Crystal; Case; Functional; Remark; Energy of the transition state relative to the gas-phase reactant [eV]
reaction MoH2Cp2* → MoH2(Cp)* + (Cp)* on Mo(110) precovered with 11.4 H per nm²; A = 1.75 nm²; optB88-vdW//rev-vdW-DF2; the same calculation in rev-vdW-DF2 missed its lab check on clean surfaces' barriers; -3.20
reaction Al(hfac)(CH3)2* → Al(hfac)(CH3)* + CH3* on Ru(0001); hfac: hexafluoroacetylacetonate; RPBE//rev-vdW-DF2; -; 0.26
*SiH₄ → *SiH₃ + *H on Rh(111) predosed with chlorine to 7.0 atoms nm⁻²; A = 1.01 nm²; optB88-vdW//rev-vdW-DF2; the same calculation in rev-vdW-DF2 missed its lab check on clean surfaces' barriers; -0.92